Calculated properties

- hexagonal AuIn₆Sn₂ (P6̄2m): r²SCAN ΔE_hull 69 meV atom⁻¹
- In12Ga6Ge (R-3): r²SCAN ΔE_hull 114 meV atom⁻¹